Simulation summary

[HSE06 (relaxed in HSE06)] N on O's site in amorphous In-Ga-Zn oxide (In:Ga:Zn = 2:2:1), at an O site originally bonded to In at 2.12 Å, Zn at 2.13 Å, In at 2.19 Å, In at 2.25 Å (remark: a learned potential made the glass; not checked against measurements, and a related check on crystals missed; the RPA puts such levels lower in energy; one site in one model): transition level (1-/1+) below E_c = 0.85 eV
[RPBE ΔSCF on r2SCAN+rVV10 geometries] bare Mo(110), C atom (bonded to H, 2 C and Mo, and to 2 Mo of the surface) of intact adsorbed Mo(C6H6)2, coverage 0.89 per nm² (remark: not checked against measurements; partly dissociated, with a bond stretched by over 18%; at best metastable, as a reacted form is lower): core-level C 1s binding-energy shift (relative to C bonded to H, 2 C and Mo in gaseous Mo(C6H6)2, after adding the adsorbate-free surface's work function) = -0.51 eV
[r2SCAN+rVV10] a-SiO2 (4.1 OH/nm²), C atom (in a molecule with no bond to the surface; bonded to 2 H, C and S) of intact adsorbed BuSH, surface concentration Γ = 0.69 nm⁻² (remark: one small patch, and a learned potential made the glass; the surface is metastable, as it has a lower form): d_C-H = 1.09 Å, interatomic distance between bonded C atoms = 1.52 Å, d_C-S = 1.82 Å, vertical distance above the highest heavy atom of the adsorbate-free surface = -0.2 Å
[PBEsol ΔSCF on r2SCAN geometries] monoclinic InGaZnO4 (P2/m), aluminum on the zinc site paired with fluorine in an interstitial position, Ga and Zn ordered in rows, charge 0, atom: F with 1 Al at 1.83 Å, 1 Ga at 1.90 Å, 1 Zn at 2.11 Å and 3 O at 2.28 to 2.33 Å, part of the defect (remark: such values missed their lab check, which had only other elements): F 1s BE shift referenced to the fluorine-on-oxygen defect with charge +1 = -0.41 eV
[scalar-relativistic r2SCAN] isolated system of one neutral sodium atom and one neutral strontium atom, lowest-energy electronic solution found: highest occupied one-electron energy level at an internuclear separation of 0.5 Å = -3.12 eV, highest occupied one-electron energy level at an internuclear separation of 0.6 Å = -1.72 eV, highest occupied one-electron energy level at an internuclear separation of 0.7 Å = -2.95 eV, highest occupied one-electron energy level at an internuclear separation of 0.8 Å = -2.36 eV, highest occupied one-electron energy level at an internuclear separation of 0.9 Å = -3.71 eV, highest occupied one-electron energy level at an internuclear separation of 1 Å = -3.16 eV
[RPBE//rev-vdW-DF2] the reaction IrH(CO)4(g) + 4 O3(g) → Ir(s) + 4 CO2(g) + 1/2 H2(g) + 4 O2(g) (remark: this method missed its lab check, putting depositions too far uphill): reaction energy (electronic) = -15.56 eV, ΔG_rxn (200 °C, each gas at 1 bar) = -17.39 eV, ΔG_rxn (300 °C, each gas at 1 bar) = -17.79 eV, ΔG_rxn (400 °C, each gas at 1 bar) = -18.18 eV
[HSE06 on r2SCAN geometries] non-crystalline In–Ga–Zn oxide with [In]:[Ga]:[Zn] = 1:4:1, H atom (neighbours Ga at 1.53 Å (which has 4 O); nearest O at 2.70 and 2.73 Å; H at 2.10 Å) at an O vacancy holding two H (charge 0; as two H on metals; the missing O was bonded to 1 In and 2 Ga; nearest metals Ga at 2.1 Å, Ga at 2.4 Å, In at 2.5 Å, Ga at 2.9 Å and Ga at 3.3 Å) (remark: such values missed their lab check, which had only other elements; a learned potential made the glass): nuclear quadrupole coupling constant C_Q of ²H = 0.084 MHz, asymmetry parameter of the nuclear quadrupole interaction = 0.05
[PBE0-D3(BJ)/SMD//B3LYP-D4] water-induced Si–H bond rupture in Si(GeH3)2F–H, a cluster model for SiGe, in aqueous solution, associative mechanism, in pure water, 3 extra water molecules treated explicitly (remark: this method missed its lab check; the change with temperature is unreliable): log10 of the reaction rate per bond in 1/s from the Eyring equation for pure water at 80 °C = 1.5, log10 of the reaction rate per bond in 1/s from the Eyring equation for pure water at 160 °C = 2.1
[transition-state theory on optB88-vdW//r2SCAN+rVV10] amorphous Al2O3 with 7.2 OH per nm², reaction [C4H9O3P]H* + Ru(EtCp)2 → [C4H9O3P]Ru(EtCp)* + EtCpH (Ru(EtCp)2 = bis(ethylcyclopentadienyl)ruthenium) at a full inhibitor layer of butylphosphonic acid (bound by BuPO3H2 + OH* → PC4H10O3* + H2O; 5.4 per nm²), less one molecule per cell,, 1.11 nm² cell, gas at 10 Pa (remark: not checked against measurements; one patch of a glass that a learned potential made; the reference layer relaxed to a lower form; the slab has a lower form; with estimated vibrations): Arrhenius activation energy referenced to the adsorbed state at 250 °C = 2.16 eV, log10(k/s⁻¹) from the adsorbed state at 250 °C = -9.0, base-10 logarithm of the reverse rate coefficient in s⁻¹ at 250 °C = 5.6, E_A (Arrhenius) for volatile product desorption at 250 °C = 0.78 eV, log10(k_des/s⁻¹) of the gaseous product at 250 °C = 9.4, log10 of the probability of reaction per gas-surface collision at 250 °C = -17.4
[DFT-HSE06] N on O's site with added H near the interface of amorphous Al2O3 on amorphous InGaZnO4, 2.7 Å into the amorphous InGaZnO4 from interface 2 (remark: one site in one model; this method missed its lab check): isotropic HFCC (14N) of the atom with the largest spin population, charge state +1 = 28.2 MHz
[DFT (LDA)] Sr-doped, O-deficient tetragonal ZrO2 (P42/nmc) with Sr on 3.12% of cation sites and compensating vacancies on 1.56% of O sites, film constrained in plane to the (111) net of the polar phase, biaxially strained by -3%, own lowest-energy orientation, alloy modeled by one Zr31SrO63 SQS (remark: the same calculation in r2SCAN+rVV10 missed its lab check; the tetragonal cell is distorted, and is tetragonal only on average): total energy relative to the ferroelectric orthorhombic (Pca2_1) film = -47.5 meV per formula unit
[CCSD(T)//ωB97X-D3(BJ)] gaseous Zr(O)H, name: hydridooxozirconium (remark: not checked against measurements): ionisation energy (vertical) = 6.97 eV, adiabatic ionisation potential (AIP) = 6.96 eV
[LAK on r2SCAN geometries] non-crystalline In–Ga–Zn oxide with [In]:[Ga]:[Zn] = 4:1:1, O atom (bonded to 4 In at 2.06 to 2.24 Å), quenched structure 1, no defects (remark: such values missed their lab check; a learned potential made the glass): ¹⁷O quadrupole coupling C_Q (eQV_zz/h) = 1.94 MHz
[DFT-HSE06] Ru at the Pd site of monolayer PdSe2 in the pentagonal phase (free-standing) (remark: such sites, shapes and spins missed their lab check): M_tot (spin only, q = +1) = 3 μB, d(Ru–Se) to the nearest neighbour at q = +1 = 2.41 Å, net Bader charge of Ru in the +1 charge state = 0.62 e, M_tot (spin only, q = 0) = 2 μB, d(Ru–Se) to the nearest neighbour at q = 0 = 2.43 Å, net Bader charge of Ru in the 0 charge state = 0.54 e
[PBEsol on r2SCAN+rVV10 geometries] perovskite SrTiO3 with 1 La and 1 Li both substituting for Sr per 4 formula units, lowest-energy configuration found, zero stress, space group Cm, pseudocubic axes with a ≤ b ≤ c (remark: not checked against measurements): mean Born effective charge Z*_aa of O = -3.06 e, site-averaged b-axis Born effective charge of oxygen = -2.94 e, mean cc component of the Born effective charge tensor of O = -2.91 e
[ωB97M-V//ωB97X-D3(BJ)] the gas-phase dissociation MoO2ClI → MoO2Cl + I (remark: not checked against measurements): BDE at 0 K = 2.64 eV
[RPBE on rescaled rev-vdW-DF2 geometries] O_Pt in Pt(111) (site depth 2.3 Å), optimized geometry has O off its nominal site (remark: the same calculation in rev-vdW-DF2 missed its lab check on pure metals; metastable, as the impurity lies over 1 eV lower away from the site): formation energy of substitutional O on the Pt site relative to H2O(g) − H2(g) and Pt(s) = 3.50 eV, E_seg (vs. equivalent site 4.6 Å deep, negative when this site is preferred) = -0.10 eV
[r2SCAN+rVV10] Zn/Hf co-substituted wurtzite GaN with cation-site fractions of 12.5% Zn and 12.5% Hf, relaxed lattice parameters and positions (zero stress), one Ga36Zn6Hf6N48 SQS, no configurational averaging: ρ = 6.794 g/cc, effective polar phonon frequency (⊥ c) = 527 1/cm, effective polar phonon frequency along the c axis = 456 1/cm
[transition-state theory on optB88-vdW//r2SCAN+rVV10] bare (0001) face of ruthenium, reaction [C3H9OSi]* + Hf(NMe2)4 → NMe2* + [C3H9OSi]Hf(NMe2)3* (Hf(NMe2)4 = tetrakis(dimethylamido)hafnium) at a full inhibitor layer of methoxytrimethylsilane (bound by SiMe3(OMe) → SiC4H11O* + ½ H2; 2.5 per nm²), 1.57 nm² supercell, gas pressure 10 Pa (remark: not checked against measurements; from a constrained structure, not a true saddle; with estimated vibrations): log10(k/s⁻¹) from the adsorbed state at 250 °C = -3.4
[rev-vdW-DF2] dissociation of adsorbed BH into adsorbed B and H on Cu(111) (remark: this method missed its lab check): forward barrier E_a,fwd, referenced to the adsorbed reactant = 1.33 eV
[ωB97X-D3(BJ)] gaseous CClBr2, name: dibromochloromethyl radical: zero-point vibrational energy (ZPVE) = 0.173 eV
[optB88-vdW//rev-vdW-DF2] CH3N(CH3)CH2CHCH2* on Al-terminated θ-CuAl2(001) (remark: the same calculation in rev-vdW-DF2 missed its lab check on binding energies): harmonic-oscillator adsorption free energy at 10 Pa, 200 °C = -0.51 eV, harmonic-oscillator adsorption free energy at 10 Pa, 300 °C = -0.20 eV, harmonic-oscillator adsorption free energy at 10 Pa, 400 °C = 0.11 eV
[ωB97X-D3(BJ)] gaseous NI3, name: nitrogen triiodide: N–I interatomic distance (central atom to ligand) = 2.055 Å, smallest angle subtended at nitrogen by two bonded iodine atoms = 110 deg, θ_max(I–N–I) = 111 deg
[B2GP-PLYP-D3(BJ)//ωB97X-D3(BJ)] gaseous Ge(CH2SiMe3)Cl3, name: trichloro(trimethylsilylmethyl)germane (remark: not checked against measurements): ionisation energy (vertical) = 10.46 eV, adiabatic ionisation potential (AIP) = 9.52 eV, adiabatic electron affinity = 1.22 eV, VDE of the anion = 3.12 eV
[one-shot HSE06 on r2SCAN+rVV10 orbitals and geometries] unsupported 8-cation-layer (100) slab cleaved from ferroelectric o-Hf0.5Zr0.5O2 (Pca21), polar c axis, alternating Hf and Zr planes, relaxed in-plane lattice parameters, as-cut areas used, clean surfaces labeled by the as-cut polarization (remark: not checked against measurements): relative energy of the parent bulk polymorph, referenced to bulk monoclinic P21/c = 66.1 meV per cation
[PBE0-D3(BJ)] gas-phase reaction Sc(dmp)3 → Sc(dmp)2 + dmp, dmp: 3-dimethylaminopropyl (remark: not checked against measurements; the functionals disagree widely): BDE at 298 K = 302.1 kJ/mol, reaction entropy at 298 K and 1 bar = 248 J/(mol K)
[r2SCAN+rVV10] HfO2 with the monoclinic P21/c structure and dual cation substitution by Ca (6.25%) and Mo (6.25%), relaxed lattice parameters and positions (zero stress), one Hf28Ca2Mo2O64 SQS, no configurational averaging: mean static relative permittivity at constant strain = 19.2, lowest principal static dielectric constant at constant strain = 15.5, intermediate principal static dielectric constant (strain-clamped) = 20.5, largest principal static dielectric constant at fixed strain = 21.6
[r2SCAN+rVV10] otherwise Br-terminated Si(001)-(2×1), reaction BH3(g) → BH2* + H* (dissociative adsorption) at the two atoms of one dimer (bare Si and bare Si), 2.36 nm² slab cell (remark: this method missed its lab check on barriers; a higher saddle may lie on the way; the saddle covers only a later part of the step): ΔE‡ (from the start of the path) = 0.04 eV, E_TS − E(separated reactants) = -2.27 eV, energy barrier of the reverse step = 0.05 eV
[r2SCAN+rVV10] vanadium on Mo's site beside an adatom of H in free-standing monolayer 2H-MoSe2 (remark: the same atoms are lower as another defect; not checked against measurements): E_b (positive if bound) for neutral defects = 1.23 eV
[ωB97M-V//ωB97X-D3(BJ)] gas-phase fragmentation [RuF2(OH)]⁺ → [RuF2]⁺ + OH (remark: not checked against measurements): E_diss at 0 K = 2.90 eV
[ωB97M-V//ωB97X-D3(BJ)] intermediate structure in the gas-phase conversion of RhCl(CO) and SiH2Cl2 into RhH(SiHCl2)Cl(CO) by oxidative addition, spin triplet, original bonds retained alongside the new ones (remark: not checked against measurements): enthalpy relative to the separated reactants at 298 K = -43.7 kJ/mol
[r2SCAN+rVV10] polar orthorhombic (Pca21) ZrO2 with Sc on 6.25% of the cation sites and compensating vacancies on 1.56% of the O sites, Zr30Sc2O63 SQS (one configuration), (001) film, in-plane strain -2% biaxial, single domain, long axis labelled 1, polarization axis labelled 3 with its sense taken from the fluorite parent (remark: not checked against measurements): elastic stiffness C11 = 426 GPa, elastic stiffness C22 = 388 GPa, elastic stiffness C33 = 410 GPa, elastic stiffness C23 = 148 GPa, elastic stiffness C13 = 136 GPa, elastic stiffness C12 = 196 GPa